First-principles data

Task: estimate the r2SCAN result for Hf2TiPd2Ni2As4 (Pm).
Answer: enthalpy of formation -0.8 eV/atom

Q: What does PBEsol give for tetragonal Sc2TiNbGe2(001) (No. 115) (t_film = 7.3 Å)?
A: The surface energy γ is 1.1 J/m2.

Task: estimate the vdW-DF-C09 result for monoclinic Ga4AlP3As2 (No. 8).
Answer: calculated largest eigenvalue gap in the neighborhood of the Fermi level 1.436 eV and calculated gap between the highest occupied and lowest unoccupied levels 1.436 eV

Task: estimate the HSE06 result for tetragonal CsRb3Pd2H8 (No. 81) (remark: doubtful: it includes the strain energy of another functional's geometry).
Answer: enthalpy of formation -0.4 eV/atom

Q: What does PBEsol give for orthorhombic Li2RaGeTe2Se2 (No. 42)?
A: The volume is 29 Å³ per atom.

Task: estimate the HSE06 result for Pd at the Ni position (Pd_Ni) in tetragonal Nb2PtNi (No. 123) (1 out of 8).
Answer: D(E) averaged from about 0.4 eV below to about 0.4 eV above E_F 0.509 states/eV per atom

Task: estimate the r2SCAN result for Pd at the Pt position (Pd_Pt) in tetragonal Y4PtIn3 (No. 123) (1 out of 4).
Answer: a 3.546 Å, unit cell dimension c 16.01 Å, avg. dopant–NN distance (8 neighbors) 3.034 Å and lattice volume change on a per-atom basis 0.023 %

Task: estimate the OFR2 result for Pt substituting for Pd in Mg2PdO4 (Cmmm) (1 in 4) (remark: doubtful: it includes the strain energy of another functional's geometry).
Answer: substitutional energy -0.1 eV

Task: estimate the r2SCAN result for Nb substituting for Sc in ScRhAu2 (P4/mmm) (1 in 8).
Answer: D(E) averaged from about 0.4 eV below to about 0.4 eV above E_F 0.367 states/eV per atom

Task: estimate the M05-2X result for monoclinic Cs3Cd3SCl5Br3 (No. 8) (middle one of the dopant pairs).
Answer: calculated largest eigenvalue gap in the neighborhood of the Fermi level 4.449 eV, calculated gap between the highest occupied and lowest unoccupied levels 4.449 eV, total spin magnetic moment of the cell 2 Bohr magnetons and maximum atom-resolved spin moment 0.547 Bohr magnetons

Q: What does r2SCAN give for cubic TiFe2Si (No. 225)?
A: The speed of sound (longitudinal, polycrystalline) is 8.320 km s⁻¹, the polycrystalline transverse sound velocity is 4.973 km s⁻¹ and the θ_D from the mean sound velocity is 731.5 K.

Q: What does r2SCAN give for trigonal Na2MoF6 (No. 162)?
A: The enthalpy of formation is -2.9 eV/atom.